First-principles data

Calculations on tetragonal TiTa2Si2 (space group P4/mbm) with PBEsol+DMFT yield a calculated bandgap energy of 0.00 eV.
Calculations on Sc4C3 (space group I-43d) with LDA (remark: doubtful: it includes the strain energy of another functional's geometry) yield an enthalpy of formation of -0.57 eV per atom.
With HSE06, we obtain for the (11-20) surface plane of trigonal SrNiTeO6 (space group P312) (5.0 Å slab) a surface energy γ of 0.92 J/m^2.
With vdW-DF3-opt2, we obtain for a neutral vacant Pt site (Va_{Pt}) (site 1 of 5) in monoclinic Pt5Ni3Si8 (space group Pm) (32 atoms/cell) an electronic DOS in a window of about ±0.4 eV centered on the Fermi energy of 0.261 states/eV per atom.
Calculations on TiWRu3Co3 (space group P4mm) with HSE06 yield an electronic DOS in a window of about ±0.4 eV centered on the Fermi energy of 0.671 states/eV per atom.
Calculations on the (101) surface plane of tetragonal La2Pd2Ge (space group P4/mbm) (10.6 Å slab) with PBEsol yield a surface energy γ of 1.05 J/m^2.
With PET-OMat-S (machine-learned potential), we obtain for the (100) surface plane of orthorhombic ZrCuGa (space group Pnma) (12.9 Å slab) a surface energy γ of 1.88 J/m^2.
Calculations on the (110) surface of MgScIrNi (space group F-43m) (11.0 Å film) with PBEsol yield a surface energy γ of 1.71 J/m^2.